optB88-vdW//rev-vdW-DF2 gives the reaction CH3C(O)CHC(CH2)O* + O* → CH2C(O)CHC(CH2)O* + OH* on Rh(100) (remark: the same calculation in rev-vdW-DF2 missed its lab check; a lower path, on which other bonds change too, may exist) an activation barrier from the separately adsorbed reactants of 0.86 eV.